{"compound": "Ni(dmap)2 adsorbed on Si-terminated NiSi2(111)", "system": "dmap: 1-dimethylamino-2-propoxide", "method": "r²SCAN+rVV10//rev-vdW-DF2", "remark": "the same calculation in rev-vdW-DF2 missed its lab check", "adsorbate binding energy (negative = attractive) [eV]": -1.72, "formation energy referenced to solid Ni and gas-phase CH4, H2O, NH3 and H2 [eV]": 9.10}
{"compound": "atomic Cl adsorbed on fluorinated monoclinic HfO2(001), with 7.6 bridging F per nm²", "system": "coverage of 0.95 nm⁻²", "method": "HSE06-D3//r²SCAN+rVV10", "remark": "not checked against measurements; one of several forms of this termination; the surface is metastable, as it has a lower form", "electronic adsorption energy ΔE_ads, exothermic negative [eV]": -1.01, "adsorption energy referenced to half a gas-phase Cl2 molecule [eV]": 0.30}
{"compound": "tricarbonyl(2,3-dimethylbutadiene)ruthenium adsorbed on bare monoclinic WO3(001)", "system": "adsorbed without dissociation, 0.92/nm²", "method": "r²SCAN+rVV10", "remark": "not checked against measurements", "electronic adsorption energy ΔE_ads, exothermic negative [eV]": -1.09}
{"compound": "SiMe3(OMe) adsorbed on β-Si3N4(0001) with 6.0 F and 6.0 NH per nm²", "system": "adsorbed without dissociation, 0.67/nm²", "method": "ωB97M-V//r²SCAN+rVV10", "remark": "not checked against measurements", "electronic adsorption energy ΔE_ads, exothermic negative [eV]": -0.55}
{"compound": "CFCOH adsorbed on Ru(0001)", "method": "r²SCAN+rVV10//rev-vdW-DF2", "remark": "the same calculation in rev-vdW-DF2 missed its lab check", "adsorbate binding energy (negative = attractive) [eV]": -4.80, "energy of formation from H2O(g), CH4(g), HF(g) and H2(g) [eV]": 2.96}
{"compound": "CH3CH(CH3)CH3 on the Al-terminated (110) surface of Al3Ta", "method": "optB88-vdW//rev-vdW-DF2", "remark": "the same calculation in rev-vdW-DF2 missed its lab check", "adsorbate binding energy (negative = attractive) [eV]": -0.44, "formation energy w.r.t. CH4(g) + H2(g) [eV]": 1.46}
{"compound": "HNMe2 adsorbed on a free monolayer of MoS2", "system": "coverage 0.72 per nm², intact", "method": "rev-vdW-DF2//r²SCAN+rVV10", "remark": "not checked against measurements", "electronic adsorption energy ΔE_ads, exothermic negative [eV]": -0.39}
{"compound": "CHCCHO on Cu(111)", "method": "rev-vdW-DF2", "remark": "this method missed its lab check", "adsorbate binding energy (negative = attractive) [eV]": -1.77, "ΔEf (vs. CH4(g), H2O(g), H2(g)) [eV]": 5.15}
{"compound": "O-precovered Rh(111) (5.1 O per nm²) with adsorbed Rh(CH2CHCH2)3", "system": "surface cell area 1.57 nm²", "method": "rev-vdW-DF2", "remark": "this method missed its lab check on clean surfaces", "adsorbate binding energy (negative = attractive) [eV]": -1.30}
{"compound": "SiCl4 on an otherwise clean Ta(110) surface", "system": "adsorbed without dissociation, 0.81/nm²", "method": "RPA@PBEsol//r²SCAN+rVV10", "remark": "not checked against measurements; at best metastable, as a reacted form is lower in r2SCAN+rVV10", "electronic adsorption energy ΔE_ads, exothermic negative [eV]": -0.15}
{"compound": "BH2Br adsorbed on Mo(321)", "method": "optB88-vdW//rev-vdW-DF2", "remark": "the same calculation in rev-vdW-DF2 missed its lab check; some starts fell apart, so it may be short-lived", "adsorbate binding energy (negative = attractive) [eV]": -2.80, "ΔEf (vs. BH3(g), HBr(g), H2(g)) [eV]": -3.65}
{"compound": "AlMe3 adsorbed on hydroxylated α-Al2O3(1-102), with 4.1 terminal OH and 4.1 bridging OH per nm²", "system": "adsorbed without dissociation, 0.82/nm²", "method": "RPBE-D3//r²SCAN+rVV10", "remark": "not checked against measurements; counts from the monomer, though the vapour can be largely dimers; at best metastable, as a reacted form is lower in r2SCAN+rVV10", "electronic adsorption energy ΔE_ads, exothermic negative [eV]": -1.58}
{"compound": "HfCp(NMe2)3 adsorbed on bare α-MoO3(010)", "system": "adsorbed without dissociation, 0.77/nm²", "method": "rev-vdW-DF2//r²SCAN+rVV10", "remark": "not checked against measurements; the gap nearly closes, so it's sensitive to the cell and method", "electronic adsorption energy ΔE_ads, exothermic negative [eV]": -1.17}
{"compound": "atomic O adsorbed on bare bixbyite Y2O3(111)", "system": "coverage 0.52 per nm²", "method": "r²SCAN+rVV10", "remark": "not checked against measurements", "electronic adsorption energy ΔE_ads, exothermic negative [eV]": -2.98, "adsorption energy referenced to half a gas-phase O2 molecule [eV]": -0.14}
{"compound": "HCOOH adsorbed on α-quartz SiO2(0001) with 9.7 geminal silanols per nm²", "system": "coverage 0.70 per nm², intact", "method": "RPBE-D3//r²SCAN+rVV10", "remark": "the same calculation in r2SCAN+rVV10 missed its lab check", "electronic adsorption energy ΔE_ads, exothermic negative [eV]": -0.43}
{"compound": "SiH3 on an otherwise clean W(110) surface", "system": "adsorbed without dissociation, 0.88/nm²", "method": "r²SCAN+rVV10", "remark": "this method missed its lab check; partly dissociated, with a bond stretched by over 18%", "electronic adsorption energy ΔE_ads, exothermic negative [eV]": -4.33}
{"compound": "C2H4(ads) on the mixed Mo–Si termination of tetragonal MoSi2(110)", "method": "rev-vdW-DF2", "remark": "this method missed its lab check", "adsorbate binding energy (negative = attractive) [eV]": -1.25, "formation energy w.r.t. CH4(g) + H2(g) [eV]": 1.10}
{"compound": "EtOH adsorbed on Si(110), with one H on each top Si atom", "system": "coverage 0.80 per nm², intact", "method": "RPBE-D3//r²SCAN+rVV10", "remark": "not checked against measurements", "electronic adsorption energy ΔE_ads, exothermic negative [eV]": -0.24}
{"compound": "SiHMe3 adsorbed on a free monolayer of h-BN", "system": "adsorbed without dissociation, 0.74/nm²", "method": "rev-vdW-DF2//r²SCAN+rVV10", "remark": "not checked against measurements", "electronic adsorption energy ΔE_ads, exothermic negative [eV]": -0.31}
{"compound": "AlEt3 adsorbed on a free monolayer of WSe2", "system": "adsorbed without dissociation, 0.66/nm²", "method": "rev-vdW-DF2//r²SCAN+rVV10", "remark": "not checked against measurements; counts from the monomer, though the vapour can be largely dimers", "electronic adsorption energy ΔE_ads, exothermic negative [eV]": -0.70}
{"compound": "Mo(C6H6)2 on an initially clean (111) surface of Cu2O", "system": "adsorbed without dissociation, 0.81/nm²", "method": "rev-vdW-DF2//r²SCAN+rVV10", "remark": "not checked against measurements; at best metastable, as a reacted form is lower in r2SCAN+rVV10", "electronic adsorption energy ΔE_ads, exothermic negative [eV]": -1.06}
{"compound": "Cr(CO)6 adsorbed on clean Ge(100)-(2×2), primitive cell, buckled dimers", "system": "adsorbed without dissociation, 0.78/nm²", "method": "ωB97M-V//r²SCAN+rVV10", "remark": "the same calculation in r2SCAN+rVV10 missed its lab check", "electronic adsorption energy ΔE_ads, exothermic negative [eV]": -0.56}
{"compound": "NO adsorbed on Si-terminated PtSi(011) (axes b < a < c)", "method": "RPBE//rev-vdW-DF2", "remark": "the same calculation in rev-vdW-DF2 missed its lab check", "adsorbate binding energy (negative = attractive) [eV]": -0.83, "ΔEf (vs. NH3(g), H2O(g), H2(g)) [eV]": 3.27}
{"compound": "N2O adsorbed on fluorinated monoclinic ZrO2(-111), with 18.0 F per nm²", "system": "coverage 0.75 per nm², intact", "method": "rev-vdW-DF2//r²SCAN+rVV10", "remark": "not checked against measurements; the surface is metastable, as it has a lower form", "electronic adsorption energy ΔE_ads, exothermic negative [eV]": -0.23}